zinc-blende BeSe (F-43m), pressurized to 5 GPa by r²SCAN → volume per atom 16 Å³/atom
Hg5BeSe2Te4 (P3m1) by r²SCAN → volume per atom 31 Å³/atom
CdZn4SeTe4 (R3m), +1.2% isotropic strain within the (10-10) plane by GGA-PBEsol → volume per atom 28 Å³/atom
CdZnSi2As4 (I-4) by HSE → volume per atom 23 Å³/atom
Ni5Si (Cmmm) by GGA-PBEsol → volume per atom 10 Å³/atom
BaMg2N2 (P-3m1) by N12 → volume per atom 15 Å³/atom
Sc4TiO8 (C2/m) by r²SCAN → volume per atom 12 Å³/atom
Ti10CdIn (C2/m) by r2SCAN+rVV10 → volume per atom 18 Å³/atom
ordered YTe0.5Se0.5 (R3m) by PET-OMat-S (machine-learned potential) → volume per atom 27 Å³/atom
Au2In2BiSb (P-4m2) by GGA-PBEsol → volume per atom 25 Å³/atom
Cs3RbNa2P2 (P3m1) by SG4 → volume per atom 37 Å³/atom
ordered Si0.5Ge0.5 (C2/m) by LDA → volume per atom 21 Å³/atom